Calculated properties

Task: estimate the r²SCAN+rVV10 result for Al- and Cl-doped o-ZrO2 (Pca2₁), Al on 3.12% of cation sites and Cl on 1.56% of anion sites (stress-free, one quasi-random Zr31AlO63Cl cell).
Answer: effective coordination number of Cl 2.6 and mean bond length of Cl 2.396 Å